Computed values

At the LAK with a full core hole on r2SCAN geometries level, an O atom (neighbours Ga at 1.87 Å (which has 4 O), Zn at 1.99 Å (4 O), Zn at 2.07 Å (4 O), Zn at 2.15 Å (6 O)) in amorphous phase of InGaZnO4 (270 K/ps quench) (quenched structure 4, no defects, broadening of 1 eV, energy axis shifted so the ZnO peak matches experiment) (remark: such values missed their lab check; a learned potential made the glass) shows an onset energy of the oxygen K-edge NEXAFS spectrum at the 0.25 Mb level of 532.28 eV, an O K-edge XAS intensity-weighted average energy (IWAE, 528–548 eV) of 538.35 eV, a location of the 1st of 2 maxima in the O K-edge absorption cross-section of 535.4 eV and an O K-edge photoabsorption peak location (no. 2 of 2) of 537.2 eV.